Calculated properties

Os$_{2}$Sc$_{5}$O$_{12}$ in C2/m | r²SCAN | formation energy per atom -2.87 eV atom⁻¹